DFT results

At the scalar-relativistic CCSD(T) level, an isolated system of one neutral boron atom and one neutral cadmium atom (lowest electronic state found, classical scattering by the repulsive part of the potential, by centre-of-mass energy) (remark: not checked against measurements) shows a momentum-transfer cross section at 100 eV of 2.48 Å², a momentum-transfer cross section at 300 eV of 1.42 Å², a momentum-transfer cross section at 1000 eV of 0.658 Å² and a momentum-transfer cross section at 3000 eV of 0.281 Å².
According to B2GP-PLYP-D3(BJ)//ωB97X-D3(BJ), the gas-phase dissociative electron attachment e⁻ + Ga(C5Me5) → Ga + C5Me5⁻ (remark: not checked against measurements) has an E_th (thermochemical, 0 K) of 2.23 eV.
According to a collision-limit estimate on r²SCAN-D4//PBE0-D3(BJ) with Lindemann falloff, the gas-phase reaction [CH3][N]1[SiH]2[N]([CH3])[C]12[CH3] → [CH3][N]1[SiH]2[N][C]12[CH3] + CH3 (remark: not checked against measurements) has an upper bound on the rate constant as log10(k/s⁻¹), 300 °C, 100 Pa N2 of -4.0.
According to B2GP-PLYP-D3(BJ)//ωB97X-D3(BJ), the gas-phase dissociation AlMe2(OEt) → AlMe(OEt) + CH3 (remark: not checked against measurements) has a BDE at 0 K of 3.44 eV.
According to PBE0-D3(BJ), the gas-phase reaction Zr(NMe2)3(OiPr) → Zr(NMe2)3(OH) + propene (remark: not checked against measurements) has a molar enthalpy of reaction, Δ_rH_m, at 298 K of 80.0 kJ mol⁻¹ and a reaction entropy at a temperature of 298 K and a pressure of 1 bar of 195 J/(mol K).
At the r²SCAN+rVV10//rev-vdW-DF2 level, the reaction Ir(C2H4)2(Cp)* → Ir(cyclo[CCHCHCHCH])(C2H4)2* + H* on Ir(111) (remark: the same calculation in rev-vdW-DF2 missed its lab check; the barrier may be too low, as DFT didn't follow the whole path; no saddle, as the path falls straight to the products) shows a proposed-path barrier height above the adsorbed initial state of 0.12 eV and an energy of the highest point on the proposed path relative to the gas-phase reactant of -1.27 eV.
At the r2SCAN meta-GGA level, Cl on O's site in amorphous In-Ga oxide (In:Ga = 1:1) (mean over sites) (remark: a learned potential made the glass; not checked against measurements) shows a reaction energy for filling the oxygen vacancy with ½Cl2 (charge state +2 → +1, Fermi level at the CBM, negative if favorable) of -1.85 eV.
At the DD-r²SCAN level, an O vacancy in A-La2O3 (on the O site with 6 La neighbours at a mean 2.73 Å, net spin 0 μB at charge +2 and 1 μB at charge +1, in a metastable form at charge +2) shows a (2+/+) defect level above the top of the valence band of 3.47 eV and a (2+/+) defect level below the bottom of the conduction band of 2.56 eV.
According to rev-vdW-DF2, a 5-layer stack of BN in Ab Ca Bc Cb Bc stacking (sites lettered from the bottom, anions in capitals) (remark: not checked against measurements) has a vertical distance between the adjacent surface atomic planes of layers 1 and 2, counted from the bottom of 3.271 angstrom, a vertical distance between the adjacent surface atomic planes of layers 2 and 3, counted from the bottom of 3.258 angstrom, a vertical distance between the adjacent surface atomic planes of layers 3 and 4, counted from the bottom of 3.271 angstrom and a vertical distance between the adjacent surface atomic planes of layers 4 and 5, counted from the bottom of 3.284 angstrom.
At the HSE06 on r²SCAN geometries level, an In atom (bonded to 5 O; 2.83 Å from the defect) at interstitial H (charge -1; as H on metal; nearest metals Zn at 1.7 Å, In at 2.0 Å, Zn at 2.7 Å, In at 2.8 Å and In at 3.2 Å) in amorphous In-Zn oxide (In:Zn = 2:1) (remark: such values missed their lab check, which had only other elements; a learned potential made the glass; usually not the lowest form at this charge; the sign means little, as η is near 1) shows a nuclear quadrupole interaction constant C_Q(¹¹⁵In) of 158 MHz.
According to PBE0-D3(BJ)//ωB97X-D3(BJ), the gas-phase dissociation AlH(NHMe) → AlH + NHMe (remark: not checked against measurements) has a BDE at 0 K of 2.79 eV.
According to RPBE//r²SCAN+rVV10, the reaction SiHCl* → Si* + HCl(g) (elimination from an adsorbed fragment; the group's Cl leaves with one of its own H atoms) bridging the two atoms of one dimer (Si and Si) on otherwise H-saturated Si(001)(2×1) (2.36 nm² cell) (remark: not checked against measurements) has an E_act of 2.39 eV and a reverse barrier from the adsorbed products of 0.28 eV.
According to optB88-vdW//rev-vdW-DF2, the reaction MoCl4* + Si* → MoCl3* + SiCl* on Si-terminated hexagonal MoSi2(10-11) (remark: the same calculation in rev-vdW-DF2 missed its lab check; the surface itself rearranges) has an activation energy relative to the separately adsorbed reactants of 0.33 eV.
At the HSE06 on r²SCAN geometries level, a Ga atom (neighbours O at 1.78, 1.81 and 1.84 Å; nearest metal Ga at 2.82 Å; 1.47 Å from the defect) at an O vacancy (charge +1; the missing O was bonded to 1 In and 2 Ga; nearest metals Ga at 1.5 Å, Ga at 2.0 Å, In at 2.5 Å, Ga at 3.3 Å and Ga at 3.6 Å) in amorphous In-Ga-O with In:Ga = 1:5 (remark: not checked against measurements; a learned potential made the glass; this method's Ga and In couplings were 30 to 70% too small in two measured radicals; the isotropic part lacks core polarization; this form is never the stable one in HSE06) shows a Fermi contact term of the ⁶⁹Ga nucleus of 549 MHz, a smallest-magnitude ⁶⁹Ga A-tensor principal value of 495 MHz, a gallium-69 principal hyperfine parameter A of intermediate magnitude of 499 MHz and a gallium-69 principal hyperfine parameter A of largest magnitude of 654 MHz.
According to ωB97X-D3(BJ), gaseous SiHClI2⁻ (doublet, anion of: chlorodiiodosilane) has an I–Si–I angle of 152 °.
According to r²SCAN+rVV10, N-doped 180° (100) domain wall (N on the O site) in the polar orthorhombic Pca2_1 phase of Hf0.5Zr0.5O2 (with the tetragonal pattern reversed and the polar layers in register, cations ordered in planes that alternate along c, charge -1, defect at (0.25, 0.25, 0.25) of the non-polar parent's cell, 4-fold O site, one defect per 51 Å² of wall, wall moving with oxygen crossing the cation plane) (remark: not checked against measurements) has a ΔE‡ for motion of the undefected domain wall, same area of wall of 0.112 eV.
According to r2SCAN meta-GGA, polar orthorhombic (Pca21) ZrO2 with La on 6.25% of the cation sites and Ta on 6.25% of the cation sites ((001) film at -2% biaxial strain, one quasi-random Zr28La2Ta2O64 cell, single domain, axis 1 the long one and 3 along the polarization as counted from fluorite) (remark: not checked against measurements) has a clamped-film piezoelectric coefficient d33,f along the film normal of -2.67 pm/V.
At the DLPNO-CCSD(T)/CBS//B3LYP-D4 plus ωB97M-V/SMD solvation with no outer waters level, the aqueous equilibrium [SnF5(OH)]²⁻ + HF ⇌ [SnF6]²⁻ + H2O (remark: not checked against measurements, and ωB97M-V/SMD's mean absolute error on binding constants is 8.1 log units) shows a log K at 25 °C of 7.6.
According to HSE06 hybrid DFT, an N vacancy near the interface of Si3N4 on the polar faces of Al0.25Ga0.75N (2.3 Å into the amorphous Si3N4 from interface 2, the N face, (000-1), of Al0.25Ga0.75N against Si3N4, at a site bonded to 3 Si) (remark: one site in one model; one charge is only metastable; the defect moves or rebonds away from this site; not converged with the cell's size; this method missed its lab check) has a (-1/-3) charge transition level above the VBM of amorphous Si3N4 of 4.20 eV and a trap depth below the conduction band of amorphous Si3N4, -1/-3 transition of 0.24 eV.
At the binary-encounter-Bethe (BEB) theory on Hartree-Fock orbitals with an ωB97M-V threshold level, gaseous SiF3O (name: trifluorosiloxy radical) (remark: not checked against measurements) shows a total electron impact ionisation cross-section at 200 eV of 5.40 Å², a total electron impact ionisation cross-section at 500 eV of 3.62 Å² and a total electron impact ionisation cross-section at 1000 eV of 2.32 Å².
According to transition-state theory on r²SCAN+rVV10, the reaction HCOOH → O2CH* + H* (by O-H scission) on clean copper (111) surface (0.88 nm² cell, gas at 10 Pa) (remark: this method missed its lab check on sticking probabilities; assumes that the H is carried off) has a log10 of the net rate per site in s⁻¹ at 150 °C, for this reaction in the absence of competing ones of 2.7, a log10 of the net rate per site in s⁻¹ at 250 °C, for this reaction in the absence of competing ones of 2.4, a log10 of the net rate per site in s⁻¹ at 350 °C, for this reaction in the absence of competing ones of 2.2 and a log10 of the net rate per site in s⁻¹ at 450 °C, for this reaction in the absence of competing ones of 2.1.
According to r²SCAN+rVV10//rev-vdW-DF2, the dissociation of adsorbed CO2 into adsorbed CO and O on C-precovered Mo(110) (5.3 C atoms per nm²) (1.12 nm² cell) (remark: the same calculation in rev-vdW-DF2 missed its lab check on clean surfaces' barriers; the surface itself rearranges; the layer has a lower arrangement that the search missed) has an activation energy from the adsorbed reactant of 0.62 eV.
According to r2SCAN meta-GGA, the complex formed by a Sn atom occupying a Ga lattice site and an interstitial F atom in InGaZnO4 (#10) (with its cations ordered, in its lowest form at each charge) (remark: the supercell may bias an open shell's anisotropy; not checked against measurements) has a lowest eigenvalue of the elastic dipole tensor in charge state +1, with the Fermi level at the VBM (positive for lattice expansion) of 18.9 eV, a median eigenvalue of P_ij for q = +1 and E_F = E_v (positive = lattice expansion) of 20.2 eV and a largest principal value of the elastic dipole tensor in charge state +1 with the Fermi level at the VBM (positive for lattice expansion) of 23.1 eV.
At the HSE06 on r²SCAN geometries level, an O atom (bonded to 1 In and 2 Ga at 1.86 to 2.14 Å) in amorphous In-Ga-O with In:Ga = 3:1 (defect-free, quenched sample 1) (remark: such values missed their lab check; a learned potential made the glass) shows a ¹⁷O QCC (C_Q) of 4.72 MHz.